DFT results

When rhombohedral Mg3Ni3PtO8 (#166) is calculated with r²SCAN+U, the Ni quadrupolar coupling magnitude is 2.51 MHz and the highest pure quadrupole resonance frequency of nickel is 1.27 MHz.